polar o-phase (Pca21) HfO2 (010) film with 6 layers of metal ions and vacuum on both sides, polar axis: c, adsorbate: O as peroxide, atoms added per face per cell: 2, cell area: 26 Å² | one-shot HSE06 on r2SCAN+rVV10 orbitals and geometries (remark: not checked against measurements; the k-mesh can miss a band edge) | electron affinity from the bulk band edge for the surface with the higher vacuum level 4.03 eV | bulk-referenced electron affinity (lower-vacuum-level side) 2.74 eV
unsupported 8-cation-layer Hf0.5Zr0.5O2 (110) slab cleaved from the monoclinic P21/c phase, 38 Å² in-plane cell with alternate Hf and Zr layers, 1 O replaced by 1 × 2 F at each of the two surfaces | one-shot HSE06 on r2SCAN+rVV10 orbitals and geometries (remark: not checked against measurements; the k-mesh can miss a band edge) | electron affinity from the bulk band edge for the surface with the higher vacuum level 3.64 eV | bulk-referenced electron affinity (lower-vacuum-level side) 3.60 eV
a free-standing (010) film of 6 cation layers cut from monoclinic (P21/c) ZrO2, with 1 × (O added as a peroxide) on each face per 27 Å² cell | r2SCAN+rVV10 (remark: not checked against measurements; the k-mesh can miss a band edge) | electron affinity measured from the bulk E_C to the mean of the two surface vacuum levels 3.95 eV
unsupported 6-cation-layer slab model of the rutile (P42/mnm) TiO2 (101) surface, clean slab | r2SCAN+rVV10 (remark: not checked against measurements; the k-mesh can miss a band edge) | electron affinity measured from the bulk E_C to the mean of the two surface vacuum levels 4.70 eV
freestanding (10-10)-oriented film of wurtzite AlN (P63mc, 6 cation layers thick), -2% in-plane biaxial strain, unpassivated | r2SCAN+rVV10 (remark: not checked against measurements; the k-mesh can miss a band edge) | electron affinity measured from the bulk E_C to the mean of the two surface vacuum levels 1.11 eV